When monoclinic Ag2CuSn (P21/m, monoclinic) (+1% uniaxial strain along [001]) is calculated with GGA-PBEsol, the theoretical band-gap energy is 0.0 eV.